- tetragonal TiAlN2 (space group I4_1/amd), migration of the Na interstitial, an ordered alloy: DFT-r2SCAN (remark: not checked against measurements; a lower, disordered structure isn't counted) activation energy for migration in the [001] direction 1.26 eV, migration barrier in all three dimensions 1.39 eV, transition-state solution energy of Na, highest saddle, vs. elemental bulk Na 10.57 eV, energy cost of the true interstitial over the most stable form, where it replaces a host atom on its site 1.10 eV, direct interstitial hopping barrier (no intermediate substitutional configuration) 0.16 eV
- MoP (space group P-6m2), Al migration by the vacancy mechanism, on P's site, paired with a vacancy of P: RPBE on r2SCAN geometries (remark: not checked against measurements; activation energies built on it missed their lab check) barrier to migration parallel to the (001) plane 1.82 eV, upper-bound activation energy for migration in three dimensions 4.49 eV, highest transition-state energy among the impurity hops, referenced to the ground-state impurity–vacancy complex 1.24 eV
- cubic ZrN (space group Fm-3m), migration of the Si interstitial: RPBE on r2SCAN geometries (remark: not checked against measurements; a lower path may be missing) migration barrier in all three dimensions 2.74 eV, transition-state solution energy of Si, highest saddle, vs. elemental bulk Si 9.48 eV, direct interstitial hopping barrier (no intermediate substitutional configuration) 1.25 eV
- diffusion of the Al vacancy in bulk NiAl: RPBE (remark: the same calculation in r2SCAN missed its lab check) diffusion barrier 1.65 eV